First-principles data

formula, symmetry, case, method, result
HgPdF5, C2/c, -, r2SCAN meta-GGA, "maximum spin moment within an atomic sphere 0.48 μ_B; altermagnetic stabilisation energy, min E_other − min EAM -1.7 meV per magnetic atom"
tetragonal LaAuIn6, P4/mmm, -, r2SCAN meta-GGA, color coordinate L* 84; redness (a*) 0.00; b* -2; chroma C* 2
orthorhombic Gd2PuO6, Immm, -, r2SCAN+U, magnetic polarization J 1.61 T
tetragonal CuRh2O6, P42/mnm, -, r2SCAN+U, calculated band gap Eg 0.10 eV
orthorhombic PtCuAg2, Pmm2, -, r2SCAN meta-GGA, atomic volume 15.4 A^3/atom
tetragonal Yb2Fe3Si5, P4/mnc, -, r2SCAN meta-GGA, Fermi-level DOS including spin-orbit effects 1.07 per eV per atom
tetragonal V2AlSb3, P-4m2, -, r2SCAN meta-GGA, formation enthalpy -0.10 eV/atom
monoclinic Dy(OH)2Cl, P21/m, -, r2SCAN+rVV10, elastic constant C11 114 GPa; elastic constant C12 53.6 GPa; elastic constant C13 18.4 GPa; elastic constant C22 165 GPa; elastic constant C23 51.8 GPa; elastic constant C33 102 GPa
tetragonal TiNi12Si3, P4/mmm, -, r2SCAN meta-GGA, atomic volume 10.6 A^3/atom
tetragonal Sr2RhIr3Si4, P-4m2, 193Ir Mössbauer spectrum, r2SCAN meta-GGA, ⟨δ⟩ relative to Ir metal 0.97 mm/s
monoclinic CuAu3Al2, C2/m, -, r2SCAN meta-GGA, "optical dielectric constant (real part, 633 nm) -11; dielectric loss factor ε″ at 633 nm wavelength 20"
ternary skutterudite Co2Ge3Se3, -, -, r2SCAN shifted to the HSE06 gap, long-wavelength index of refraction 3.92; electronic part of the relative permittivity (εel) 15.4; RI at 589 nm 5.07; static electronic birefringence 0.008; birefringence (λ = 589 nm) 0.022; direct optical absorption onset E_onset at 1 μm⁻¹ 1.35 eV